Simulation summary

Crystal, Symmetry, Functional, V/N [Å^3/atom]
RbNdTa2O6, P4mm, r2SCAN, 16.7
Cr3OsO6F2, "P21212, No. 18", r2SCAN+rVV10, 10.2